Computed values

clean (110) facet of W, reaction Ta(NMe2)5 → Ta(NMe2)4* + NMe2* (Ta(NMe2)5 = pentakis(dimethylamido)tantalum) at a full inhibitor layer of aniline (bound by aniline → C6H6N* + ½ H2; 2.0 per nm²), less one molecule per cell,, 1.48 nm² slab cell, gas phase at 10 Pa / transition-state theory on r2SCAN+rVV10 (remark: not checked against measurements; a lower path may exist; a product has no bond to the surface, and might desorb; the product can fall back, so it assumes a further step that takes 1 s; with estimated vibrations) / log10(net TOF / s⁻¹) at 150 °C, without competing reactions -3.0 / log10(net TOF / s⁻¹) at 250 °C, without competing reactions -5.9 / log10(net TOF / s⁻¹) at 350 °C, without competing reactions -7.8
clean (110) facet of Mo, reaction MoO2Cl2 → MoO2Cl* + Cl* at a full inhibitor layer of hexamethyldisilazane (bound by SiMe3(NHSiMe3) → SiC3H10N* + SiC3H9*; 1.3 per nm²), less one molecule per cell,, 1.54 nm² slab cell, gas phase at 10 Pa / transition-state theory on optB88-vdW//r2SCAN+rVV10 (remark: not checked against measurements; an upper limit; with estimated vibrations) / log10(net TOF / s⁻¹) at 250 °C, without competing reactions 4.2 / log10(net TOF / s⁻¹) at 400 °C, without competing reactions 4.2 / log10(net TOF / s⁻¹) at 550 °C, without competing reactions 4.1
Si(100)-2×1:H, with a single H on every dimer atom, reaction Si-H* + AsH3 → Si-AsH2* + H2, 1.18 nm² slab cell, gas phase at 10 Pa / transition-state theory on ωB97M-V//r2SCAN+rVV10 (remark: r2SCAN+rVV10 missed its lab check on sticking probabilities; with estimated vibrations) / log10(net TOF / s⁻¹) at 150 °C, without competing reactions -24.3 / log10(net TOF / s⁻¹) at 250 °C, without competing reactions -19.4 / log10(net TOF / s⁻¹) at 350 °C, without competing reactions -16.0 / log10(net TOF / s⁻¹) at 450 °C, without competing reactions -13.5
a-SiO2 with an OH site density of 4.1 sites/nm², reaction O-H* + HfCl4 → O-HfCl3* + HCl at a full inhibitor layer of 1,3-dimethylimidazol-2-ylidene (bound by IMe + H* → C5H9N2*; 0.7 per nm²), 1.45 nm² slab cell, gas phase at 10 Pa / transition-state theory on ωB97M-V//r2SCAN+rVV10 (remark: not checked against measurements; one patch of a glass that a learned potential made; the slab has a lower form; with estimated vibrations) / log10(net TOF / s⁻¹) at 150 °C, without competing reactions 2.4 / log10(net TOF / s⁻¹) at 250 °C, without competing reactions 3.9 / log10(net TOF / s⁻¹) at 350 °C, without competing reactions 4.1
clean (0001) facet of Ru, reaction [C5H7O2]* + Ru(dmbd)(CO)3 → [C5H7O2]Ru(dmbd)(CO)2* + CO (Ru(dmbd)(CO)3 = tricarbonyl(2,3-dimethylbutadiene)ruthenium) at a full inhibitor layer of acetylacetone (enol) (bound by Hacac → C5H7O2* + ½ H2; 2.5 per nm²), less one molecule per cell,, 1.57 nm² slab cell, gas phase at 10 Pa / transition-state theory on r2SCAN+rVV10 (remark: not checked against measurements; a spectator ligand has slipped on or left its metal; from a constrained structure, not a true saddle; other bonds change too; the product can fall back, so it assumes a further step that takes 1 s; the products lie above the transition state; the top may be a constrained point on the way into the layer; with estimated vibrations) / log10(net TOF / s⁻¹) at 150 °C, without competing reactions 2.4 / log10(net TOF / s⁻¹) at 250 °C, without competing reactions 0.7 / log10(net TOF / s⁻¹) at 350 °C, without competing reactions -1.8
clean (111) facet of Cu, reaction [C11H19O2]* + HfCp(NMe2)3 → NMe2* + [C11H19O2]Hf(C5H5)(NMe2)2* (HfCp(NMe2)3 = (cyclopentadienyl)tris(dimethylamido)hafnium) at a full inhibitor layer of 2,2,6,6-tetramethyl-3,5-heptanedione (enol) (bound by Hthd → C11H19O2* + ½ H2; 1.3 per nm²), 1.48 nm² slab cell, gas phase at 10 Pa / transition-state theory on rev-vdW-DF2//r2SCAN+rVV10 (remark: not checked against measurements; a product has no bond to the surface, and might desorb; from a constrained structure, not a true saddle; the top may be a constrained point on the way into the layer; with estimated vibrations) / log10(net TOF / s⁻¹) at 150 °C, without competing reactions -12.7 / log10(net TOF / s⁻¹) at 250 °C, without competing reactions -10.8 / log10(net TOF / s⁻¹) at 350 °C, without competing reactions -9.5
amorphous Si3N4 with 4.3 NH2 and 4.3 NH per nm², reaction N-H* + Mo(NtBu)2(NMe2)2 → N-Mo(NtBu)2(NMe2)* + HNMe2 (Mo(NtBu)2(NMe2)2 = bis(tert-butylimido)bis(dimethylamido)molybdenum) at a full inhibitor layer of acetic acid (bound by AcOH + NH2* → C2H3O2* + NH3; 4.3 per nm²), less one molecule per cell,, 1.16 nm² cell, gas at 10 Pa / transition-state theory on ωB97M-V//r2SCAN+rVV10 (remark: not checked against measurements; an unconfirmed saddle; its edge-sharing tetrahedra may be unusually reactive; one patch of a glass that a learned potential made; the separated products may be too high; the slab has a lower form; with estimated vibrations) / log10(net TOF / s⁻¹) at 150 °C, without competing reactions -12.1 / log10(net TOF / s⁻¹) at 250 °C, without competing reactions -11.1 / log10(net TOF / s⁻¹) at 350 °C, without competing reactions -10.3
Cu2O(100) with 5.6 bridging OH/nm² (model of native copper oxide), reaction C4H12NOSi* + H* → C4H13NOSi at a full inhibitor layer of bis(dimethylamino)dimethylsilane (bound by SiMe2(NMe2)2 + H* → SiC4H12N* + C2H7N; 1.4 per nm²), in-plane cell area 1.43 nm² / transition-state theory on HSE06-D3(BJ)//r2SCAN+rVV10 (remark: r2SCAN+rVV10 missed its lab check on layers' densities and losses; a higher saddle may lie on the way; its electronic state is in doubt; the saddle may be that of another motion) / log10(net TOF / s⁻¹) at 150 °C, without competing reactions -32.6 / log10(net TOF / s⁻¹) at 250 °C, without competing reactions -22.6 / log10(net TOF / s⁻¹) at 350 °C, without competing reactions -15.9 / log10(net TOF / s⁻¹) at 450 °C, without competing reactions -11.1
a-TiO2 with an OH site density of 4.1 sites/nm², reaction O-H* + HfCp(OMe)3 → O-Hf(C5H5)(OMe)2* + MeOH (HfCp(OMe)3 = (cyclopentadienyl)trimethoxohafnium), 1.46 nm² slab cell, gas phase at 10 Pa / transition-state theory on r2SCAN+rVV10 (remark: this method missed its lab check on sticking probabilities; one patch of a glass that a learned potential made; with estimated vibrations) / log10(net TOF / s⁻¹) at 150 °C, without competing reactions 3.8 / log10(net TOF / s⁻¹) at 250 °C, without competing reactions 4.1 / log10(net TOF / s⁻¹) at 350 °C, without competing reactions 4.1 / log10(net TOF / s⁻¹) at 450 °C, without competing reactions 4.0
a-HfO2 with an OH site density of 6.7 sites/nm², reaction O-H* + Hf(NMe2)4 → O-Hf(NMe2)3* + HNMe2 (Hf(NMe2)4 = tetrakis(dimethylamido)hafnium) at a full inhibitor layer of butylphosphonic acid (bound by BuPO3H2 + OH* → PC4H10O3* + H2O; 3.3 per nm²), less one molecule per cell,, 1.19 nm² slab cell, gas phase at 10 Pa / transition-state theory on optB88-vdW//r2SCAN+rVV10 (remark: not checked against measurements; one patch of a glass that a learned potential made; other bonds change too; with estimated vibrations) / log10(net TOF / s⁻¹) at 150 °C, without competing reactions 4.1 / log10(net TOF / s⁻¹) at 250 °C, without competing reactions 3.8 / log10(net TOF / s⁻¹) at 350 °C, without competing reactions 2.4
bare (100) face of TiN, reaction MoCl5 → MoCl4* + Cl* at a full inhibitor layer of hexanethiol (bound by HexSH → C6H13S* + ½ H2; 5.6 per nm²), 1.78 nm² slab cell, gas phase at 10 Pa / transition-state theory on r2SCAN+rVV10 (remark: not checked against measurements; from a constrained structure, not a true saddle; other bonds change too; the adsorbed precursor is ionized, so this holds only at about one per cell; the inhibitors move aside, over an unknown barrier; the product can fall back, so it assumes a further step that takes 1 s; the top may be a constrained point on the way into the layer; with estimated vibrations) / log10(net TOF / s⁻¹) at 250 °C, without competing reactions -21.7 / log10(net TOF / s⁻¹) at 400 °C, without competing reactions -17.1 / log10(net TOF / s⁻¹) at 550 °C, without competing reactions -15.1
amorphous Ta2O5 with 4.7 OH per nm², reaction O-[C3H9Si]* + Hf(NMe2)4 → O-Hf(NMe2)3* + [C3H9Si]NMe2 (Hf(NMe2)4 = tetrakis(dimethylamido)hafnium) at a full inhibitor layer of (dimethylamino)trimethylsilane (bound by SiMe3(NMe2) + H* → SiC3H9* + C2H7N; 3.9 per nm²), less one molecule per cell,, 1.27 nm² cell, gas at 10 Pa / transition-state theory on r2SCAN+rVV10 (remark: not checked against measurements; from a constrained structure, not a true saddle; one patch of a glass that a learned potential made; the slab has a lower form; with estimated vibrations) / log10(net TOF / s⁻¹) at 150 °C, without competing reactions -21.9 / log10(net TOF / s⁻¹) at 250 °C, without competing reactions -18.8 / log10(net TOF / s⁻¹) at 350 °C, without competing reactions -16.6
wurtzite CoO(0001) with 5.7 bridging OH per nm² (a model of cobalt's native oxide), reaction Ru(tmm)(CO)3 → Ru(tmm)(CO)2* + CO (Ru(tmm)(CO)3 = tricarbonyl(trimethylenemethane)ruthenium) at a full inhibitor layer of acetylacetone (enol) (bound by Hacac + OH* → C5H7O2* + H2O; 2.8 per nm²), less one molecule per cell,, 1.40 nm² cell, gas at 10 Pa / transition-state theory on rev-vdW-DF2//r2SCAN+rVV10 (remark: not checked against measurements; from a constrained structure, not a true saddle; this method nearly closes the oxide's gap; with estimated vibrations) / log10(net TOF / s⁻¹) at 150 °C, without competing reactions -15.9 / log10(net TOF / s⁻¹) at 250 °C, without competing reactions -13.0 / log10(net TOF / s⁻¹) at 350 °C, without competing reactions -11.0
amorphous WO3 with 4.1 OH per nm² (a model of tungsten's native oxide), reaction O-H* + MoCl5 → O-MoCl4* + HCl at a full inhibitor layer of (dimethylamino)trimethylsilane (bound by SiMe3(NMe2) + H* → SiC3H9* + C2H7N; 2.7 per nm²), less one molecule per cell,, 1.46 nm² cell, gas at 10 Pa / transition-state theory on rev-vdW-DF2//r2SCAN+rVV10 (remark: not checked against measurements; a product has no bond to the surface, and might desorb; a surface atom is drawn up, over an unknown barrier; from a constrained structure, not a true saddle; may be too low, as electrons probably enter the slab's coarsely sampled conduction band; one patch of a glass that a learned potential made; with estimated vibrations) / log10(net TOF / s⁻¹) at 250 °C, without competing reactions -8.3 / log10(net TOF / s⁻¹) at 400 °C, without competing reactions -6.5 / log10(net TOF / s⁻¹) at 550 °C, without competing reactions -5.4
a-Al2O3 with an OH site density of 7.2 sites/nm², reaction MoCl5 → MoCl4* + Cl* at a full inhibitor layer of butylphosphonic acid (bound by BuPO3H2 + OH* → PC4H10O3* + H2O; 5.4 per nm²), 1.11 nm² slab cell, gas phase at 10 Pa / transition-state theory on HSE06-D3(BJ)//r2SCAN+rVV10 (remark: not checked against measurements; from a constrained structure, not a true saddle; one patch of a glass that a learned potential made; the final products' energy is unknown; the reference layer relaxed to a lower form; the slab has a lower form; with estimated vibrations) / log10(net TOF / s⁻¹) at 250 °C, without competing reactions -92.6 / log10(net TOF / s⁻¹) at 400 °C, without competing reactions -72.5 / log10(net TOF / s⁻¹) at 550 °C, without competing reactions -59.7